BiScS$_2$ [P1, No. 1] (at 300 kelvin) was studied in r²SCAN+rVV10, where its lattice thermal conductivity (k$_L$) equals 1.7 W/mK, its isotopically pure κ$_{ph}$ equals 1.7 W/mK, its κ$_{ph}$ with boundary scattering for 100 nm grains equals 1.5 W/mK, its phonon thermal diffusivity equals 1.1 mm²/s, its constant-volume heat capacity equals 1.53 MJ/(m³ K) and its C$_v$-weighted anharmonic phonon linewidth as % of frequency equals 4.6.

Within DFT (r2SCAN), Mg2PdO4 [Imma] (at 600 K) is found to have a lattice contribution to the thermal conductivity parallel to a of 14 W/mK, a LTC along the b-axis of 23 W/mK and a κ$_L$ along c of 13 W/mK.

Within r²SCAN+rVV10, α-tin monosulfide (at 600 kelvin) is found to have a LTC along the b-axis of 2.0 W/mK.

Within DFT (r2SCAN), Ba$_2$CaB$_2$S$_6$ [C2/m, No. 12] (at 300 kelvin) is found to have a lattice thermal conductivity (k$_L$) of 1.3 W/mK, an isotopically pure κ$_{ph}$ of 1.3 W/mK, a κ$_{ph}$ with boundary scattering for 100 nm grains of 0.99 W/mK, a phonon thermal diffusivity of 0.91 mm²/s, a constant-volume heat capacity of 1.44 MJ/(m³ K) and a C$_v$-weighted anharmonic phonon linewidth as % of frequency of 3.6.

Ca$_3$Zr$_2$SnN$_6$ [C2/m, No. 12] (at 600 kelvin) was studied in DFT (r2SCAN), where its lattice contribution to the thermal conductivity parallel to a equals 4.5 W/mK, its LTC along the b-axis equals 4.3 W/mK and its κ$_L$ along c equals 3.6 W/mK.

Tl$_2$Nb$_3$Br$_9$ [C2/m, No. 12] (at 600 kelvin) was studied in r²SCAN+rVV10, where its lattice thermal conductivity (k$_L$) equals 0.26 W/mK, its isotopically pure κ$_{ph}$ equals 0.26 W/mK, its κ$_{ph}$ with boundary scattering for 100 nm grains equals 0.24 W/mK, its phonon thermal diffusivity equals 0.18 mm²/s, its constant-volume heat capacity equals 1.43 MJ/(m³ K) and its C$_v$-weighted anharmonic phonon linewidth as % of frequency equals 7.0.

Within r²SCAN+rVV10, chromium disulfide [R3m, No. 160] (at 600 kelvin) is found to have a lattice thermal conductivity (k$_L$) of 22 W/mK, an isotopically pure κ$_{ph}$ of 23 W/mK, a κ$_{ph}$ with boundary scattering for 100 nm grains of 14 W/mK, a phonon thermal diffusivity of 9.5 mm²/s, a constant-volume heat capacity of 2.35 MJ/(m³ K) and a C$_v$-weighted anharmonic phonon linewidth as % of frequency of 0.73.

BaY$_2$NiO$_5$ [Immm, No. 71] (at 300 kelvin) was studied in r²SCAN+U, where its lattice contribution to the thermal conductivity parallel to a equals 4.0 W/mK, its LTC along the b-axis equals 3.4 W/mK and its κ$_L$ along c equals 2.7 W/mK.

Within DFT (r2SCAN), Dion–Jacobson layered perovskite CsBiNb2O7 (T/K = 300) is found to have a lattice contribution to the thermal conductivity parallel to a of 1.0 W/mK, a LTC along the b-axis of 2.3 W/mK and a κ$_L$ along c of 2.3 W/mK.

Within DFT (r2SCAN), YAl3O6 [C2/c] (at 300 K) is found to have a lattice contribution to the thermal conductivity parallel to a of 7.7 W/mK, a LTC along the b-axis of 7.4 W/mK and a κ$_L$ along c of 9.6 W/mK.

SrBiO2Br [Cmcm] (at 600 K) was studied in DFT (r2SCAN), where its lattice contribution to the thermal conductivity parallel to a equals 1.7 W/mK, its LTC along the b-axis equals 0.53 W/mK and its κ$_L$ along c equals 2.7 W/mK.

Within DFT (r2SCAN), ZnRuTeO$_6$ [P4$_2$nm, No. 102] (at 600 kelvin) is found to have a lattice thermal conductivity (k$_L$) of 7.7 W/mK, an isotopically pure κ$_{ph}$ of 7.8 W/mK, a κ$_{ph}$ with boundary scattering for 100 nm grains of 5.6 W/mK, a phonon thermal diffusivity of 2.2 mm²/s, a constant-volume heat capacity of 3.49 MJ/(m³ K) and a C$_v$-weighted anharmonic phonon linewidth as % of frequency of 2.4.

lead-tin yellow type I (Pb$_2$SnO$_4$) [P4$_2$/mbc, No. 135] (at 300 kelvin) was studied in DFT (r2SCAN), where its lattice thermal conductivity (k$_L$) equals 3.3 W/mK, its isotopically pure κ$_{ph}$ equals 3.3 W/mK, its κ$_{ph}$ with boundary scattering for 100 nm grains equals 2.2 W/mK, its phonon thermal diffusivity equals 1.7 mm²/s, its constant-volume heat capacity equals 1.94 MJ/(m³ K) and its C$_v$-weighted anharmonic phonon linewidth as % of frequency equals 2.4.

Within r²SCAN+rVV10, KCeSe4 [P4/nbm] (at 300 K) is found to have a lattice thermal conductivity (k$_L$) of 2.0 W/mK, an isotopically pure κ$_{ph}$ of 2.0 W/mK, a κ$_{ph}$ with boundary scattering for 100 nm grains of 1.6 W/mK, a phonon thermal diffusivity of 1.4 mm²/s, a constant-volume heat capacity of 1.43 MJ/(m³ K) and a C$_v$-weighted anharmonic phonon linewidth as % of frequency of 2.0.

Sr6Te3SeS2 [C2/m] (at 300 K) was studied in r²SCAN+rVV10, where its lattice thermal conductivity (k$_L$) equals 4.4 W/mK, its isotopically pure κ$_{ph}$ equals 4.5 W/mK, its κ$_{ph}$ with boundary scattering for 100 nm grains equals 2.8 W/mK, its phonon thermal diffusivity equals 3.6 mm²/s, its constant-volume heat capacity equals 1.24 MJ/(m³ K) and its C$_v$-weighted anharmonic phonon linewidth as % of frequency equals 1.2.

BaErCuSe$_3$ [Cmcm, No. 63] (at 300 kelvin) was studied in r²SCAN+rVV10, where its lattice thermal conductivity (k$_L$) equals 2.4 W/mK, its isotopically pure κ$_{ph}$ equals 2.4 W/mK, its κ$_{ph}$ with boundary scattering for 100 nm grains equals 1.7 W/mK, its phonon thermal diffusivity equals 1.5 mm²/s, its constant-volume heat capacity equals 1.60 MJ/(m³ K) and its C$_v$-weighted anharmonic phonon linewidth as % of frequency equals 2.1.

SrMg$_3$(P$_2$O$_7$)$_2$ [P2$_1$/c, No. 14] (at 600 kelvin) was studied in DFT (r2SCAN), where its lattice contribution to the thermal conductivity parallel to a equals 2.1 W/mK, its LTC along the b-axis equals 1.9 W/mK and its κ$_L$ along c equals 2.2 W/mK.

HgZnS$_2$ [Pmn2$_1$, No. 31] (at 300 kelvin) was studied in DFT (r2SCAN), where its lattice contribution to the thermal conductivity parallel to a equals 1.8 W/mK, its LTC along the b-axis equals 0.93 W/mK and its κ$_L$ along c equals 1.3 W/mK.

Within r²SCAN+rVV10, Ba$_6$TeSe$_3$S$_2$ [C2/m, No. 12] (at 600 kelvin) is found to have a lattice contribution to the thermal conductivity parallel to a of 1.5 W/mK, a LTC along the b-axis of 1.7 W/mK and a κ$_L$ along c of 1.5 W/mK.

Within DFT (r2SCAN), NdB3O6 [C2/c] (at 600 K) is found to have a lattice contribution to the thermal conductivity parallel to a of 4.6 W/mK, a LTC along the b-axis of 2.0 W/mK and a κ$_L$ along c of 2.1 W/mK.

Within r²SCAN+rVV10, MgGa$_2$Te$_4$ [R$\bar{3}$m, No. 166] (at 600 kelvin) is found to have a lattice contribution to the thermal conductivity parallel to a of 2.6 W/mK, a LTC along the b-axis of 2.6 W/mK and a κ$_L$ along c of 0.67 W/mK.

Within DFT (r2SCAN), Ba$_2$Sc$_2$O$_5$ [Pbam, No. 55] (at 600 kelvin) is found to have a lattice contribution to the thermal conductivity parallel to a of 2.7 W/mK, a LTC along the b-axis of 2.2 W/mK and a κ$_L$ along c of 2.3 W/mK.

Within DFT (r2SCAN), AgCuGa$_2$O$_4$ [P$\bar{6}$m2, No. 187] (at 300 kelvin) is found to have a lattice contribution to the thermal conductivity parallel to a of 20 W/mK, a LTC along the b-axis of 20 W/mK and a κ$_L$ along c of 28 W/mK.

CuMn$_2$(PO$_4$)$_2$ [P$\bar{1}$, No. 2] (at 600 kelvin) was studied in r²SCAN+U, where its lattice thermal conductivity (k$_L$) equals 3.4 W/mK, its isotopically pure κ$_{ph}$ equals 3.4 W/mK, its κ$_{ph}$ with boundary scattering for 100 nm grains equals 2.8 W/mK, its phonon thermal diffusivity equals 1.1 mm²/s, its constant-volume heat capacity equals 3.08 MJ/(m³ K) and its C$_v$-weighted anharmonic phonon linewidth as % of frequency equals 3.9.